DFT results

Formula  Functional  Remark  Hole barrier [eV]
amorphous Al2O3 with a crystalline HfTiC2 overlayer, with 4.5 interfacial O atoms per nm²  r2SCAN with HSE06 band edges  a learned potential made the glass; doubtful  4.589
GaN channel with an amorphous Hf0.6Sc0.4O1.54N0.17 dielectric  r2SCAN with hybrid band edges  a learned potential made the glass  0.43